- solid SiH4, molecular crystal, space group P212121, 4 formula units per primitive cell, hypothetical packing copied from the Ge analogue: rev-vdW-DF2 (remark: the crystal has an imaginary mode) shortest intermolecular Si-Si contact 4.10 Å, shortest intermolecular Si-H contact 3.27 Å, shortest intermolecular H-H contact 2.63 Å